monoclinic CsRbSn2F6 in Pm, lattice fixed to that of CsRbGe2F6 by r2SCAN (remark: without LO-TO splitting) → top optical phonon 513 cm⁻¹
rhombohedral PbHgZn2S4 in R3m by MACE-MPA-0 (machine-learned potential) (remark: without LO-TO splitting) → top optical phonon 307 cm⁻¹